Simulation summary

Within HSE, the Al_Ge–N_O center in rutile GeO2 (P4_2/mnm) (charge +1, spin 1/2, about C1 symmetry, nucleus: O with 3 Ge at 1.85 to 1.92 Å, 2.5 Å from the atom with the most spin) (remark: this charge is never the stable one) is found to have an isotropic ¹⁷O hyperfine coupling a of -5.05 MHz, an axial ¹⁷O hyperfine coupling b (A∥ = a + 2b) of -3.22 MHz, a quadrupole coupling eQVzz/h of ¹⁷O of 7.79 MHz, a field-gradient asymmetry η of 0.08, a net spin on the atom (in its Voronoi cell) of 0.015 electrons and a net s spin on the atom (in its PAW sphere) of 0.001 electrons.
Within r2SCAN on HSE06 geometries, the N_O–Cu_i center in α-Al2O3 (R-3c) (charge +3, spin 3/2, about C1 symmetry, nucleus: O with 4 Al at 1.85 to 1.98 Å, 2.58 Å from the atom with the most spin) (remark: in a test radical the isotropic part was over 25% off the all-electron value) is found to have an isotropic ¹⁷O hyperfine coupling a of -5.78 MHz and an axial ¹⁷O hyperfine coupling b (A∥ = a + 2b) of -3.83 MHz.
The Ca_Ga–In_Ga center in monoclinic Ga2O3 (charge 0, spin 1/2, on the Ga site with 6 O at a mean 2.00 Å and the Ga site with 6 O at a mean 2.00 Å, about C1 symmetry, nucleus: O with 3 Ga at 1.84 to 1.97 Å, 2.79 Å from the atom with the most spin) was studied in PBEsol on HSE06 geometries, where its isotropic ¹⁷O hyperfine coupling a equals -10.9 MHz, its axial ¹⁷O hyperfine coupling b (A∥ = a + 2b) equals -16.8 MHz, its quadrupole coupling eQVzz/h of ¹⁷O equals 3.35 MHz and its net spin on the atom (in its Voronoi cell) equals 0.107 electrons.
Within PBEsol on HSE06 geometries, the W_Hf–V_Hf center in monoclinic HfO2 (P2_1/c) (charge -1, spin 1/2, about C1 symmetry, nucleus: O with 4 Hf at 2.12 to 2.25 Å, 2.74 Å from the atom with the most spin) (remark: this charge is never the stable one) is found to have an isotropic ¹⁷O hyperfine coupling a of -2.02 MHz, an axial ¹⁷O hyperfine coupling b (A∥ = a + 2b) of -3.96 MHz, a quadrupole coupling eQVzz/h of ¹⁷O of -0.57 MHz and a net spin on the atom (in its Voronoi cell) of 0.023 electrons.
The Al_Zr–La_Zr center in m-ZrO2 (charge -1, spin 1/2, about C1 symmetry, nucleus: O with 1 O at 2.12 Å and 3 Zr at 2.13 to 2.17 Å, 2.12 Å from the atom with the most spin) was studied in DD-PBE0 on HSE06 geometries (remark: this charge is never the stable one), where its isotropic ¹⁷O hyperfine coupling a equals -69.0 MHz, its axial ¹⁷O hyperfine coupling b (A∥ = a + 2b) equals -76.3 MHz, its quadrupole coupling eQVzz/h of ¹⁷O equals -6.40 MHz and its net spin on the atom (in its Voronoi cell) equals 0.465 electrons.
The point defect Cu_Y in cubic Y2O3 (charge +1, spin 1/2, on the Y site with 6 O at a mean 2.28 Å, about C1 symmetry, nucleus: O with 3 Y at 2.27 to 2.37 Å, with the most spin) was studied in DD-PBE0 on HSE06 geometries, where its isotropic ¹⁷O hyperfine coupling a equals -44.9 MHz, its axial ¹⁷O hyperfine coupling b (A∥ = a + 2b) equals -126 MHz, its quadrupole coupling eQVzz/h of ¹⁷O equals -15.1 MHz and its net spin on the atom (in its Voronoi cell) equals 0.858 electrons.
Within DD-PBE0 on HSE06 geometries, the C_O–Ti_Hf center in ZrHfO4 (Pc) (polar orthorhombic phase, Hf and Zr in alternate (001) planes, charge -1, spin 1/2, on the O site with 2 Hf and 1 Zr at a mean 2.11 Å, about C1 symmetry, nucleus: O with 2 Hf at 2.04 to 2.15 Å and 1 Zr at 2.15 Å, 2.72 Å from the atom with the most spin) (remark: this charge is never the stable one) is found to have an isotropic ¹⁷O hyperfine coupling a of -17.3 MHz, an axial ¹⁷O hyperfine coupling b (A∥ = a + 2b) of -6.43 MHz, a quadrupole coupling eQVzz/h of ¹⁷O of 1.60 MHz and a net spin on the atom (in its Voronoi cell) of 0.042 electrons.
Within DD-PBE0 on HSE06 geometries, Al on Si's site next to interstitial Na in alpha-quartz SiO2 (P3221) (charge +1, spin 1/2, about C1 symmetry, nucleus: O with 2 Si at 1.61 to 1.62 Å, 4.97 Å from the atom with the most spin) (remark: HSE06, which gave the structure, may spread the hole too far) is found to have an isotropic ¹⁷O hyperfine coupling a of -2.27 MHz, an axial ¹⁷O hyperfine coupling b (A∥ = a + 2b) of -0.85 MHz, a quadrupole coupling eQVzz/h of ¹⁷O of -5.49 MHz and a net spin on the atom (in its Voronoi cell) of 0.004 electrons.
Ru on Ti's site in tetragonal SrTiO3 (I4/mcm) (charge 0, spin 1, about C1 symmetry, nucleus: O with 1 Ti at 1.89 Å, 1 Ru at 2.00 Å and 3 Sr at 2.68 to 2.78 Å, 2.0 Å from the atom with the most spin) was studied in HSE (remark: some of the distortion may be the host's own), where its isotropic ¹⁷O hyperfine coupling a equals 0.34 MHz, its axial ¹⁷O hyperfine coupling b (A∥ = a + 2b) equals -2.87 MHz, its quadrupole coupling eQVzz/h of ¹⁷O equals -3.83 MHz, its field-gradient asymmetry η equals 0.21, its net spin on the atom (in its Voronoi cell) equals 0.031 electrons and its net p spin on the atom (in its PAW sphere) equals 0.017 electrons.
Within DD-PBE0 on HSE06 geometries, the Sc_Mg–V_Mg center in B1 MgO (charge 0, spin 1/2, about Cs symmetry, nucleus: O with 5 Mg at 2.00 to 2.06 Å, 3.06 Å from the atom with the most spin, mean of 2 alike) (remark: HSE06, which gave the structure, may spread the hole too far) is found to have an isotropic ¹⁷O hyperfine coupling a of -3.33 MHz, an axial ¹⁷O hyperfine coupling b (A∥ = a + 2b) of -3.86 MHz, a quadrupole coupling eQVzz/h of ¹⁷O of 1.18 MHz and a net spin on the atom (in its Voronoi cell) of 0.020 electrons.
Within HSE, Y on Hf's site next to interstitial H in HfSiO4 (I41/amd) (charge -1, spin 1/2, about C1 symmetry, nucleus: O with 1 Si at 1.62 Å, 1 Hf at 2.14 Å and 1 Y at 2.25 Å, 1.99 Å from the atom with the most spin) (remark: this charge is never the stable one) is found to have an isotropic ¹⁷O hyperfine coupling a of -56.5 MHz, an axial ¹⁷O hyperfine coupling b (A∥ = a + 2b) of -12.3 MHz, a quadrupole coupling eQVzz/h of ¹⁷O of -2.87 MHz, a field-gradient asymmetry η of 0.52, a net spin on the atom (in its Voronoi cell) of 0.070 electrons and a net s spin on the atom (in its PAW sphere) of 0.007 electrons.
Within HSE, Ge on La's site in hexagonal La2O3 (P-3m1) (charge 0, spin 1/2, about C3v symmetry, nucleus: O with 5 La at 2.39 to 2.84 Å, 3.39 Å from the atom with the most spin, mean of 3 alike) (remark: this charge is never the stable one) is found to have an isotropic ¹⁷O hyperfine coupling a of -4.88 MHz, an axial ¹⁷O hyperfine coupling b (A∥ = a + 2b) of -1.13 MHz, a quadrupole coupling eQVzz/h of ¹⁷O of 1.51 MHz, a field-gradient asymmetry η of 0.07, a net spin on the atom (in its Voronoi cell) of 0.015 electrons and a net s spin on the atom (in its PAW sphere) of 0.001 electrons.
The point defect Co_Ti in anatase TiO2 (charge +1, spin 1, about Cs symmetry, nucleus: O with 1 Co at 1.77 Å and 2 Ti at 2.01 Å, 1.77 Å from the atom with the most spin) was studied in DD-PBE0 on HSE06 geometries (remark: a lower, rearranged state exists), where its isotropic ¹⁷O hyperfine coupling a equals -6.33 MHz, its axial ¹⁷O hyperfine coupling b (A∥ = a + 2b) equals -16.1 MHz, its quadrupole coupling eQVzz/h of ¹⁷O equals -4.54 MHz and its net spin on the atom (in its Voronoi cell) equals 0.161 electrons.
Ag on Zn's site next to a vacancy of O in wurtzite ZnO (P63mc) (charge +2, spin 1/2, about Cs symmetry, nucleus: O with 3 Zn at 1.94 to 2.00 Å and 1 Ag at 2.04 Å, 2.04 Å from the atom with the most spin, mean of 2 alike) was studied in r2SCAN on HSE06 geometries (remark: in a test radical the isotropic part was over 25% off the all-electron value), where its isotropic ¹⁷O hyperfine coupling a equals -21.8 MHz and its axial ¹⁷O hyperfine coupling b (A∥ = a + 2b) equals -21.7 MHz.
La on Zr's site next to N on O's site in ZrSiO4 (I41/amd) (charge +1, spin 1/2, about C1 symmetry, nucleus: O with 1 Si at 1.61 Å, 1 Zr at 2.17 Å and 1 La at 2.29 Å, 4.84 Å from the atom with the most spin) was studied in DD-PBE0 on HSE06 geometries (remark: a lower, rearranged state exists), where its isotropic ¹⁷O hyperfine coupling a equals -3.89 MHz, its axial ¹⁷O hyperfine coupling b (A∥ = a + 2b) equals -0.97 MHz, its quadrupole coupling eQVzz/h of ¹⁷O equals -2.84 MHz and its net spin on the atom (in its Voronoi cell) equals 0.005 electrons.